Simulation summary

Formula  Space group  System  Method  Remark  Computed lowest direct bandgap [eV]  experiment
galena (PbS)  Fm-3m  -1.5% uniaxial strain along [110]  DFT-LDA  doubtful: the gap is so narrow that the bands may be crossed or inverted  0.215  unstrained PbS (rocksalt, Fm-3m): smallest direct gap 0.41 eV (300 K)
rhombohedral ordered Mg0.5Zn0.5S0.75Se0.25  R3m, #160  -  B1WC  -  2.842  -
rhombohedral Ge3Sb2Se2Te4  R3m, #160  -  HSE  -  0.357  -
orthorhombic RbKAuAs  Ama2, #40  -  HSE  -  1.671  -
orthorhombic CaO2  Pna21, #33  -  HSE  -  5.851  -
tetragonal Ca3Al2O6  I4/mmm, #139  -  DD-RSH-CAM  -  6.334  -
monoclinic ordered Cs2PtSTe0.5Se0.5  Cm, #8  -  GGA-PBEsol  -  1.221  -
4H-SnS2  -  at a pressure of 4 GPa  rev-vdW-DF2  -  1.153  SnS2 (CdI2 type (C6), P-3m1) at ambient pressure: smallest direct gap 2.88 eV (direct transition, optical absorption)
orthorhombic GaO  Immm, #71  +4.5% (001) biaxial strain  PBEsol+SOC  -  1.210  -
GeGa2O4  Ama2  -1% biaxial strain in the (010) plane  DFT-LDA  -  3.338  -
orthorhombic ordered Sn0.125Ge0.125Si0.75  Pmm2, #25  +1.5% [010]/[001] shear strain  DFT-LDA  -  0.275  -
orthorhombic ordered Mg0.4Zn0.6Te  Imm2, #44  -  HSE  -  2.527  -
SrCa2Te3  P-3m1  -  PBEsol+SOC  -  2.238  -
Zn2SnGeP4  I-4  -  evGW@r2SCAN  -  2.182  -
orthorhombic BSeF  Amm2, #38  lattice parameters set to BSF values  HSE06+D3  -  3.339  -
Li6YLuAs4  C2/m  +3% biaxial strain in the (100) plane  rVV10  doubtful: the gap is so narrow that the bands may be crossed or inverted  0.139  -